Compound; Space group; System; Method; Remark; Result; experimental value
Nb3ReSe8; -; neutral Se vacancy (site 2 of 4) in a sheet, 36-atom cell; PBEsol; -; "density of electronic states g(E) within roughly 0.4 eV on either side of the Fermi level 0.460 states/eV per atom; total spin magnetic moment of the cell 0.000 μ_B; largest local spin magnetic moment μ_spin 0.000 μ_B"; -
SrCdH4F8; F222; -; PBEsol; -; "longitudinal wave speed c_L in a polycrystal 4.677 km/s; transverse sound velocity v_t of the polycrystalline aggregate 2.177 km/s; elastic-constant Debye temperature T_D 325.5 K"; -
VWGeSi3; P4mm, no. 99; -; PBEsol; -; "density of electronic states g(E) within roughly 0.2 eV on either side of the Fermi level 0.332 states/eV per atom; polycrystalline shear modulus in the Voigt-Reuss-Hill approximation 162.4 GPa; VRH Young's modulus 382.3 GPa; elastic stiffness coefficient c11 325.6 GPa; elastic stiffness coefficient c12 150.0 GPa; elastic stiffness coefficient c13 96.37 GPa"; -
ordered In0.25Ga0.75Se; P2/m, no. 10; -; PET-MAD-S 1.6+D3(BJ) (machine-learned potential); without LO-TO splitting; highest Γ-point phonon frequency 295 cm-1; -
SrSnS2F; P4/nmm, no. 129; -; PET-MAD-S 1.6 (machine-learned potential); without LO-TO splitting; highest Γ-point phonon frequency 394 cm-1; -
HgBiAs; -; film with its surfaces parallel to the (11-20) planes, thickness ~8 Å, Zn replacing the outermost Hg atoms; HSE06; -; E_vac − E_VBM 4.16 eV; -
InP; -; arsenic-for-indium substitution, on 1 of 16 sublattice sites; r2SCAN; -; "unit-cell edge length a 5.906 Å; average nearest-neighbor distance at the 4-coordinate dopant site 2.549 Å; relative variation of the volume per atom 0.115 %"; -
ScHfAg; Pnma, no. 62; (001) face, slab thickness = 12.0 Å; HSE06; -; density of electronic states g(E) within roughly 0.2 eV on either side of the Fermi level 0.946 states/eV per atom; -
Ta2Se; P4/nmm; Na substituting for Ta (13-fold site), 1 in 16; HSE06; doubtful: it includes the strain energy of another functional's geometry; substitution energy E_sub 0.62 eV; -
Ba2SrS3; -; (100) film, about 11 Å thick ({110} on the underlying cubic axes), with Ca for the outermost Ba; HISS; -; E_vac − E_CBM 2.21 eV; -
Mg3Ir2RhSn3; P-62m; -; optPBE-vdW; -; density of electronic states g(E) within roughly 0.4 eV on either side of the Fermi level 0.478 states/eV per atom; -
CoTeMoO6; P2_12_12, no. 18; freestanding sheet, layer number N = 1; HISS; not the ground state; E_vac − E_VBM 8.82 eV; -
Au3In5Sn; -; film with its surfaces parallel to the (010) planes, ~14 Å thick ({110} of the parent cubic lattice), outermost In replaced by Ag; HSE06; -; density of electronic states g(E) within roughly 0.2 eV on either side of the Fermi level 0.299 states/eV per atom; -
Ga6N2P3As; P3m1, no. 156; neutral vacancy on the phosphorus sublattice (site 1 of 3), cell size N_atoms = 36; HSE06; doubtful: the moment doesn't fit the electron count, so bands are partly filled on this k-mesh; "calculated energy of the lowest unoccupied state relative to the highest occupied state 0.000 eV; total spin magnetic moment of the cell 1.5 μ_B; largest local spin magnetic moment μ_spin 0.263 μ_B"; -
ordered Mg0.2Hg0.6Zn0.2Te; R3m, no. 160; (11-20) face, slab thickness = 9.1 Å; r2SCAN; -; E_vac − E_VBM 5.36 eV; -
Zr2PdH2; I4/mmm, no. 139; (100) face, slab thickness = 4.7 Å; r2SCAN+D3(BJ)-ATM; -; density of electronic states g(E) within roughly 0.2 eV on either side of the Fermi level 0.669 states/eV per atom; -
Y2Fe2CSi2; C2/m, no. 12; -; OFR2; doubtful: it includes the strain energy of another functional's geometry; E_form -0.73 eV atom⁻¹; -
Fe2AlGe; P4/mmm; neutral Fe-on-Al antisite, 32-atom cell; HISS; doubtful; total spin magnetic moment of the cell 35.19 μ_B; -
NaCl-type SnSe; -; -; r2SCAN; -; unit-cell edge length a 6.015 Å; a = 6.02 Å (cF8)
low-cristobalite AlPO4; C222_1, no. 20; (110) face, slab thickness = 5.1 Å; LDA; -; E_vac − E_VBM 8.68 eV; -
RhPd12Ag3; P4/mmm, no. 123; neutral vacancy on the palladium sublattice (site 4 of 5), cell size N_atoms = 32; PBEsol; -; "density of electronic states g(E) within roughly 0.4 eV on either side of the Fermi level 1.235 states/eV per atom; spin polarisation near the Fermi level -4.24 %; total spin magnetic moment of the cell 3.205 μ_B; largest local spin magnetic moment μ_spin 0.648 μ_B"; -
ordered PdIn0.5Ga0.5; P6_3/mmc, no. 194; -; PET-OMAD-S (machine-learned potential); -; "polycrystalline shear modulus in the Voigt-Reuss-Hill approximation 44.64 GPa; VRH Young's modulus 119.9 GPa; elastic stiffness coefficient c11 193.9 GPa; elastic stiffness coefficient c12 99.99 GPa; elastic stiffness coefficient c13 103.0 GPa; elastic stiffness coefficient c33 152.0 GPa"; -
ordered BaMg1.5Zn0.5; R-3m, no. 166; -; r2SCAN; -; "unit-cell edge length a 6.412 Å; c-axis lattice parameter 16.02 Å"; -
Ti4GaGeN2; P-6m2, no. 187; tin-for-gallium substitution, on 1 of 4 sublattice sites; MACE-MPA-0 (machine-learned potential); -; substitution energy E_sub 0.48 eV; -